Simulation summary

| Formula | Space group | Case | Method | Remark | γ_surf [J/m^2] |
|---|---|---|---|---|---|
| Cd12As7Te2 | C2/m | (511) surface | r²SCAN | - | 0.39 |
| hafnium pyrovanadate (HfV2O7) | C2/c | (010) slab | r²SCAN | - | 0.37 |
| Y6Ni23 | R3m | (01-12) slab | r²SCAN | - | 1.89 |
| TiSnF8 | P21 | (10-2) slab | r²SCAN+U+rVV10 | - | 0.16 |
| LiTi16Ta5C14O9 | P31m | (0001) surface | r²SCAN | - | 0.28 |
| LaB2C | Pbam | (121) slab | r²SCAN | - | 1.25 |
| CaY2O2 | I4/mmm | (107) slab | r²SCAN+rVV10 | - | 0.87 |
| LiYCuAl | F-43m | (210) slab | r²SCAN | - | 1.28 |
| CaPbMg7Si7F48 | R3 | (01-12) slab | r²SCAN | may be polar | 0.68 |
| Ta7Rh23Pt10 | P-6m2 | (0001) slab | PBEsol | - | 1.59 |
| Ba4Ag3Si20 | R3c | (02-21) slab | r²SCAN | - | 0.90 |
| lanthanum disilicide (LaSi2) | P6/mmm | (10-11) slab | r²SCAN | - | 0.70 |
| ScHf4N5 | I4/m | (100) slab | r²SCAN | - | 2.12 |
| Sc2V2O7 | Fd-3m | (211) slab | r²SCAN | perhaps lowered by a distortion | 1.13 |
| LiBe2BO4 | Pnma | (011) slab | r²SCAN | - | 1.18 |
| LiBa4Ni | F-43m | (100) slab | r²SCAN | - | 0.39 |
| Rh3CuGa6 | P3m1 | (01-11) slab | r²SCAN | - | 1.22 |
| chalcopyrite copper aluminum telluride | - | (102) slab | r²SCAN | - | 0.45 |
| ScTaN2 | P63/mmc | (0001) surface | r²SCAN | - | 3.19 |
| Ni4Zn3Ge | Im-3m | (111) surface, no spin | r²SCAN | - | 1.69 |
| CuGeAsTe | R3m | (11-26) surface | r²SCAN+rVV10 | - | 0.55 |
| InAl3Te6 | P31 | (0001) surface | r²SCAN | may be polar | 0.46 |
| sodium nitrate (NaNO3) | Pnma | (011) slab | r²SCAN+rVV10 | - | 0.29 |
| Cu2HgSiTeS3 | Cm | (110) slab | r²SCAN | - | 0.33 |